DFT results

Within HSEsol, Cu3Ta2Ti2 in P3m1, No. 156 is found to have an average DOS within approximately ±0.4 eV of the Fermi level of 0.806 states/eV per atom and a Ta4Cu3–Ti4Cu3 mixing energy (P6/mmm endmembers as reference) of 0.772 meV atom⁻¹.

The (110) surface of NaLiZnSe2 in C2/m (15.2 Å film) was studied in r2SCAN, where its VBM depth below vacuum equals 5.30 eV.

AgCa2CuLa2Pd2 in Cm, No. 8 was studied in PET-OMat-S (machine-learned potential), where its bulk modulus K equals 48 GPa.

SiGeSb2Se6 in R3 was studied in rev-vdW-DF2, where its GH equals 15.24 GPa, its polycrystalline Young's modulus (Hill) equals 38.78 GPa, its highest Γ-point phonon frequency of the simulation cell equals 421.4 cm^-1, its SiSbSe3–GeSbSe3 mixing energy (R-3 endmembers as reference) equals -0.682 meV atom⁻¹ and its Poisson's ratio (Voigt–Reuss–Hill average) equals 0.273.

Within WC, a (110)-oriented surface of CdKO2Rb in I4mm, No. 107 (5.6 Å thick) is found to have a VBM depth below vacuum of 3.52 eV.

Within HSE06, a (110)-oriented surface of CoPt4V5 in P4/mmm, No. 123 (3.8 Å thick) is found to have a calculated band gap of 0.00 eV.

Within HSE06, MgP2 in Pna2_1, No. 33 is found to have a calculated band gap of 2.07 eV.

Within LDA, the (100) surface of TlHfS2Cl in P21/m (16.0 Å film) (remark: doubtful: it includes the strain energy of another functional's geometry) is found to have a surface energy per unit area of 0.21 J/m^2.

A (001)-oriented film of CdSe5Sn4 (parent-cubic {100} orientation, thickness of about 15 Å, with replacement of the outermost selenium by tellurium) was studied in vdW-DF3-opt1, where its calculated band gap equals 0.00 eV.

CrF4Ga in C2/c, No. 15 was studied in HSE06, where its calculated maximum gap around the Fermi energy equals 2.210 eV, its calculated E_gap (HOMO-LUMO) equals 2.210 eV and its maximum site-projected spin moment equals 2.583 μ_B.

Within LDA (VWN), BaMg2S3 in Immm is found to have a calculated band gap of 1.82 eV.

Al28As12In7S2Sb21 in P1, No. 1 (near configuration) was studied in PBEsol (remark: doubtful), where its energy of the pair relative to the two isolated defects equals -0.194 eV.

Within HSE06, a (10-10)-oriented film of Ag6SnSr2 (thickness ≈ 10 Å, indices referred to the ordered cell, Au substituted for the outermost Ag) is found to have a calculated band gap of 0.00 eV.

The (010) surface of TiW3 in Immm (6.6 Å film) was studied in LDA, where its average DOS within approximately ±0.2 eV of the Fermi level equals 1.159 states/eV per atom.

Ag_Mg in CMgTi3 in Pm-3m, No. 221 (on 1 of 7 sublattice sites) was studied in r2SCAN, where its cell length a equals 4.238 Å, its mean distance between the dopant and its 12 nearest neighbours equals 2.969 Å and its volume change per atom equals -0.602 %.

Within PBEsol, Al substituting for Cd (next to 4 S) in Cd3S2Se in Pmn21 (1 in 12) is found to have a calculated maximum gap around the Fermi energy of 0.506 eV and a calculated E_gap (HOMO-LUMO) of 0.000 eV.

Bi substituting for Sn in SnWO5 in C2 (1 in 4) was studied in HSE06 (remark: doubtful: a hybrid seldom loses a moment, so this one has probably kept a false state from its start), where its calculated maximum gap around the Fermi energy equals 1.464 eV, its calculated E_gap (HOMO-LUMO) equals 0.000 eV, its net spin magnetisation per cell equals 0.000 μ_B and its maximum site-projected spin moment equals 0.000 μ_B.

A (010)-oriented surface of SiZnZr2 in Amm2, No. 38 (9.5 Å thick) was studied in HSE06, where its calculated band gap equals 0.00 eV.

Si_Ga in CrGa2Pt9 in P4/mmm, No. 123 (on 1 of 8 sublattice sites) was studied in r²SCAN+rVV10 (remark: doubtful: it includes the strain energy of another functional's geometry), where its energy of substitution equals 0.27 eV.

La3Ni in Pnma, No. 62 was studied in r2SCAN, where its cell length a equals 7.073 Å, its b-axis lattice constant equals 10.20 Å, its unit-cell parameter c equals 6.712 Å, its D_calc equals 6.520 g/cc, its mean nearest-neighbour (NN) spacing equals 2.810 Å and its min. internuclear distance equals 2.796 Å.

Ir_Ge in tetragonal germanium dioxide (on 1 of 8 sublattice sites) was studied in HISS, where its calculated E_gap (HOMO-LUMO) equals 2.679 eV, its net spin magnetisation per cell equals 1 μ_B and its maximum site-projected spin moment equals 0.619 μ_B.

Ag4Cu3Al in R3m was studied in HSE06, where its average DOS within approximately ±0.2 eV of the Fermi level equals 0.227 states/eV per atom.

Within HSE12s, a (001)-oriented surface of Co4Ge4Sn2Y in I-42m, No. 121 (12.5 Å thick) is found to have an E_vac − EF of 4.88 eV.

Co2AlSi2 in P-3m1 was studied in PBEsol, where its average DOS within approximately ±0.4 eV of the Fermi level equals 0.348 states/eV per atom.

Within r2SCAN, the (001) surface of Mg4PdBi in C2/c (10.5 Å film) is found to have a surface energy per unit area of 0.78 J/m^2.

BeLiN in P2_1/c, No. 14 was studied in HSE06, where its min. internuclear distance equals 1.615 Å.

Within HISS, a (001)-oriented surface of CeClTe in P4/nmm, No. 129 (8.1 Å thick) is found to have a maximum site-projected spin moment of 0.990 μ_B.

A (010)-oriented surface of Cd2SeTe in Pmn2_1, No. 31 (8.9 Å thick) was studied in HSE06@PBE, where its electron affinity (EA) equals 3.93 eV.

The (110) surface of CaLa4Y in P4/mmm (10.4 Å film) was studied in HSE06 (remark: doubtful: it includes the strain energy of another functional's geometry), where its surface energy per unit area equals 0.72 J/m^2.

As_Ru in ruthenium dioxide in P4_2/mnm, No. 136 (on 1 of 8 sublattice sites) was studied in r2SCAN, where its cell length a equals 4.471 Å, its unit-cell parameter c equals 3.087 Å, its mean distance between the dopant and its 6 nearest neighbours equals 1.884 Å and its volume change per atom equals -1.047 %.

As substituting for Te in Hg3Te2Cl2 in I213 (1 in 8) was studied in HSE06 (remark: doubtful), where its calculated maximum gap around the Fermi energy equals 1.054 eV. Experiment gives undoped Hg3Te2Cl2 (I213) a band gap of 3.0 eV.

Within r2SCAN, the (101) surface of PtIn2 in I4/mcm (8.5 Å film) is found to have an E_vac − EF of 4.40 eV.